According to HSE06@PBE, a sheet of BiBr3 in C2/m (2 layers) has an ionization potential of 7.6 eV.